Calculated properties

- FeSi-type RuSi [P213], interstitial Na: HSE06 (remark: this charge state isn't settled) distance from the Na atom to its nearest neighbour, Si (charge +1) 2.26 Å
- ordered Ge0.25Si0.75 [P-4m2, #115], interstitial sodium (Na_i), alloy with an ordered atomic arrangement: HSE06 distance from the Na atom to its nearest neighbour, Si (charge +1) 2.52 Å